Computed values

The reaction O-H* + ZnEt2 → O-ZnEt* + C2H6 (ZnEt2 = diethylzinc) at a full inhibitor layer of aniline (bound by aniline + OH* → C6H6N* + H2O; 4.2 per nm²) on amorphous HfO2 with 6.7 OH per nm² (1.19 nm² cell, gas at 10 Pa) was studied in transition-state theory on optB88-vdW//r2SCAN+rVV10 (remark: not checked against measurements; one patch of a glass that a learned potential made; with estimated vibrations), where its base-10 logarithm of the per-site net rate in s⁻¹ at 150 °C, assuming no competing reactions equals -10.0, its base-10 logarithm of the per-site net rate in s⁻¹ at 250 °C, assuming no competing reactions equals -8.4 and its base-10 logarithm of the per-site net rate in s⁻¹ at 350 °C, assuming no competing reactions equals -7.4.